First-principles data

Task: estimate the WC result for the (110) surface of CoAgCu4 (space group P4mm) (3.7 Å film).
Answer: net spin moment 0.32 μ_B/atom

Task: estimate the DFT (PBEsol) result for BaSrOsRhO6 (space group R3, no. 146).
Answer: cell volume per atom 12.6 Å³/atom

Q: What does hybrid DFT (HSE06) give for the (001) surface of Ta2WC3 (space group I4/mmm) (6.6 Å film) (remark: doubtful: it includes the strain energy of another functional's geometry)?
A: The surface energy per unit area is 1.51 J/m².

Task: estimate the DFT (PBEsol) result for V11Ru (space group Immm, no. 71) (remark: without LO-TO splitting).
Answer: maximum zone-center phonon frequency (no LO-TO splitting) 294 cm⁻¹